DFT results

When Nb₂V₂W (Cmcm) is calculated with r²SCAN (remark: metallic, and in good metals electrons carry most of the heat), the Pugh's ratio B/G is 3.05, the longitudinal sound velocity v_L is 5.12 km/s, the shear wave velocity is 2.45 km/s, the average sound speed v_avg is 2.75 km/s, the T_Debye is 327 K and the κ_ph,min is 0.89 W m-1 K-1.
When Bi4Nb2O11 (P-1) is calculated with r²SCAN, the Pugh's ratio B/G is 1.86, the longitudinal sound velocity v_L is 4.08 km/s, the shear wave velocity is 2.28 km/s, the average sound speed v_avg is 2.54 km/s, the T_Debye is 310 K and the κ_ph,min is 0.81 W m-1 K-1.
When BiAuO₂ (C2/m) is calculated with r²SCAN, the Pugh's ratio B/G is 3.40, the longitudinal sound velocity v_L is 2.86 km/s, the shear wave velocity is 1.31 km/s, the average sound speed v_avg is 1.48 km/s, the T_Debye is 168 K and the κ_ph,min is 0.44 W m-1 K-1.
We ran r²SCAN on WNiRh (Imm2) (remark: metallic, and in good metals electrons carry most of the heat) and found that its Pugh's ratio B/G is 2.47, its longitudinal sound velocity v_L is 5.60 km/s, its shear wave velocity is 2.87 km/s, its average sound speed v_avg is 3.22 km/s, its T_Debye is 404 K and its κ_ph,min is 1.1 W m-1 K-1.
We ran r²SCAN on AsPO₅ (C2/c) and found that its Pugh's ratio B/G is 1.69, its longitudinal sound velocity v_L is 7.63 km/s, its shear wave velocity is 4.39 km/s, its average sound speed v_avg is 4.87 km/s, its T_Debye is 660 K and its κ_ph,min is 1.9 W m-1 K-1.
When Ba3Mn2MoO9 (P-3m1) is calculated with r²SCAN+U (remark: metallic, and in good metals electrons carry most of the heat), the Pugh's ratio B/G is 1.89, the longitudinal sound velocity v_L is 6.13 km/s, the shear wave velocity is 3.42 km/s, the average sound speed v_avg is 3.80 km/s, the T_Debye is 480 K and the κ_ph,min is 1.3 W m-1 K-1.
We ran r²SCAN on Ba₄Cu₃Si₂₀ clathrate (remark: metallic, and in good metals electrons carry most of the heat) and found that its Pugh's ratio B/G is 1.81, its longitudinal sound velocity v_L is 5.97 km/s, its shear wave velocity is 3.37 km/s, its average sound speed v_avg is 3.74 km/s, its T_Debye is 408 K and its κ_ph,min is 0.95 W m-1 K-1. When it is measured, the Debye temperature is 300 K (type-I clathrate, electrical resistivity).
We ran r²SCAN on BaGa₂Ge₂O₈ (C2/c) and found that its Pugh's ratio B/G is 2.76, its longitudinal sound velocity v_L is 4.95 km/s, its shear wave velocity is 2.45 km/s, its average sound speed v_avg is 2.75 km/s, its T_Debye is 326 K and its κ_ph,min is 0.87 W m-1 K-1.
We ran r²SCAN on Pb₃Zr₂TiO₉ (Cm) and found that its Pugh's ratio B/G is 2.58, its longitudinal sound velocity v_L is 4.87 km/s, its shear wave velocity is 2.46 km/s, its average sound speed v_avg is 2.76 km/s, its T_Debye is 341 K and its κ_ph,min is 0.94 W m-1 K-1.
When RhGa₂ (Pnma) is calculated with r²SCAN (remark: metallic, and in good metals electrons carry most of the heat), the Pugh's ratio B/G is 1.80, the longitudinal sound velocity v_L is 5.22 km/s, the shear wave velocity is 2.95 km/s, the average sound speed v_avg is 3.28 km/s, the T_Debye is 397 K and the κ_ph,min is 1.0 W m-1 K-1.
When MnGaAlSe₄ (I4̄) is calculated with r²SCAN+rVV10, the Pugh's ratio B/G is 1.91, the longitudinal sound velocity v_L is 3.97 km/s, the shear wave velocity is 2.21 km/s, the average sound speed v_avg is 2.46 km/s, the T_Debye is 251 K and the κ_ph,min is 0.55 W m-1 K-1.
We ran r²SCAN+rVV10 on Ba₂Ca₂P₂S (I4/mmm) and found that its Pugh's ratio B/G is 2.39, its longitudinal sound velocity v_L is 4.46 km/s, its shear wave velocity is 2.31 km/s, its average sound speed v_avg is 2.59 km/s, its T_Debye is 246 K and its κ_ph,min is 0.51 W m-1 K-1.
We ran r²SCAN+rVV10 on C₁₂H₁₀CoKN₁₀ (C2/c) and found that its Pugh's ratio B/G is 2.37, its longitudinal sound velocity v_L is 4.41 km/s, its shear wave velocity is 2.29 km/s, its average sound speed v_avg is 2.56 km/s, its T_Debye is 337 K and its κ_ph,min is 0.97 W m-1 K-1.
When La2Pd3PtGe4 (P-4m2) is calculated with r²SCAN (remark: metallic, and in good metals electrons carry most of the heat), the Pugh's ratio B/G is 3.29, the longitudinal sound velocity v_L is 4.28 km/s, the shear wave velocity is 1.99 km/s, the average sound speed v_avg is 2.24 km/s, the T_Debye is 248 K and the κ_ph,min is 0.64 W m-1 K-1.
We ran r²SCAN+rVV10 on C12H10Cu3N36O2 (P-1) and found that its Pugh's ratio B/G is 2.19, its longitudinal sound velocity v_L is 5.30 km/s, its shear wave velocity is 2.83 km/s, its average sound speed v_avg is 3.16 km/s, its T_Debye is 440 K and its κ_ph,min is 1.3 W m-1 K-1.
When K2SmP2S7 (C2) is calculated with r²SCAN+rVV10, the Pugh's ratio B/G is 2.63, the longitudinal sound velocity v_L is 3.21 km/s, the shear wave velocity is 1.61 km/s, the average sound speed v_avg is 1.81 km/s, the T_Debye is 182 K and the κ_ph,min is 0.41 W m-1 K-1.